Simulation summary

O interstitial in an amorphous In-Ga mixed oxide (In:Ga = 1:5 by moles of metal), at a site where it rests at charge 0 as a peroxide ion, with O bonded to Ga at 1.86 Å, Ga at 2.35 Å, and O bonded to Ga at 2.04 Å, Ga at 2.19 Å, In at 2.32 Å, Fermi level at the conduction band minimum, against ½O2 by HISS (remark: a learned potential made the glass; not checked against measurements, and a related check on crystals missed; a single hole may be bound too weakly; one site in one model; includes a lasting rearrangement of the glass) → energy required to form the defect in charge state -1 -0.48 eV
vacancy on the Si site near the Al2O3-on-4H-SiC(0001) interface, 4.0 Å into the 4H-SiC from interface 2, the C face, (000-1), of 4H-SiC against Al2O3, at a site bonded to 4 C, Fermi level at the VBM of 4H-SiC, against Si by DFT-HSE06 (remark: one site in one model; the defect moves or rebonds away from this site; not checked against measurements) → formation energy of the +2 charge state 3.93 eV, formation energy of the +1 charge state 5.29 eV